formula	symmetry	case	theory	remark	net spin moment of the cell [μB]	largest spin moment on one atom [μB]
zinc-blende ScN	F-43m	Cd substituting for Sc, 1 in 16	r²SCAN	-	1	0.137
indium aluminum oxide (InAl3O6)	R3	Hg at the Al position (HgAl) (site 2 of 3), sublattice concentration 1/12	PBE	-	1	0.153
InAl2P2As	P3m1	neutral Al vacancy (VAl) (next to 1 As and 3 P), 24-atom supercell	r²SCAN	doubtful: the moment doesn't fit the electron count, so bands are partly filled on this k-mesh	1.218	0.222
FeTaO4	P21/c	neutral Ta vacancy, 36-atom cell	PBE	doubtful	0.334	3.168